formula & symmetry & case & method & remark & result \\
\hline
orthorhombic strontium metasilicate (SrSiO3) & Pna21, #33 & (010) face, film 11.3 angstroms in thickness & LDA & - & ionization energy 5.39 eV \\
Pd2Ga2Al & P-3m1 & (0001) surface, 10.3 Å film & rev-vdW-DF2 & - & density of states within about 0.2 eV of the Fermi level 0.307 states/eV per atom \\
triclinic As2 Pd8 Sn1 & P-1, #2 & palladium-site cadmium (13-fold site), site fraction 1/24 & r²SCAN & - & lattice constant a 4.832 Å; lattice constant b 5.735 Å; lattice constant c 7.300 Å; mean distance from the doped site to its 13 nearest neighbours 2.937 Å; change in volume per atom 1.037 % \\
monoclinic N2 Ti1 Zr2 & C2/m, #12 & (010) face, film 4.6 angstroms in thickness & WC & - & work function 2.61 eV \\
rhombohedral La2 Mg1 O6 Sn1 & R-3, #148 & (11-20) face, film 5.7 angstroms in thickness & r²SCAN & - & surface energy 1.15 J/m2 \\
Ta2Ru & P4/mmm & (110) surface, 6.7 Å film & r2SCAN+D3(BJ) & - & surface energy 3.09 J/m2 \\
Zr4TiC5 & I4/mmm & - & HSE & doubtful: it includes the strain energy of another functional's geometry & energy of formation -0.96 eV/atom \\
Ru3Ge & P63/mmc & - & GGA-PBEsol & doubtful: the average over energy may be far from the value at the Fermi level itself, and can even change the other way & density of states within about 0.4 eV of the Fermi level 1.300 states/eV per atom \\
WC-type molybdenum monocarbide & - & molybdenum-site tin, site fraction 1/18 & MACE-MPA-0 (machine-learned potential) & - & substitution energy 4.29 eV \\
tetragonal Cu1 Mn1 Pd14 & P4/mmm, #123 & palladium-site platinum (site 4 of 5), site fraction 1/28 & r²SCAN & - & density of states within about 0.4 eV of the Fermi level 1.140 states/eV per atom; spin polarisation near the Fermi level -14.52 %; net spin moment of the cell 16.18 μB; largest spin moment on one atom 4.251 μB \\
monoclinic As2 Ga5 P2 Sb1 & C2, #5 & (100) face, film 17.9 angstroms in thickness & HISS & doubtful: it includes the strain energy of another functional's geometry & surface energy 1.21 J/m2 \\
Hf4NiAl & P4/mcc & neutral Hf vacancy, 24-atom cell, from the pure elements & HSE & doubtful: it includes the strain energy of another functional's geometry & defect formation energy 2.30 eV \\
YTi2Al4 & I4/mmm & (100) surface, 3.4 Å film & PET-OMat-S (machine-learned potential) & - & surface energy 1.70 J/m2 \\
rhombohedral Ag4 As3 Sb1 Se8 & R-3m, #166 & - & GGA-PBEsol & - & density of states within about 0.4 eV of the Fermi level 0.191 states/eV per atom; highest zone-centre vibration of the computed cell 187.3 cm⁻¹ \\
double perovskite La2NiTiO6 & - & (010) face, film 5.5 angstroms in thickness & r²SCAN & - & net moment 0.20 μB/atom \\
tetragonal F5 H4 K1 & I41/a, #88 & - & HSE & - & calculated widest gap near the Fermi level 9.796 eV; calculated gap between filled and empty levels 9.796 eV \\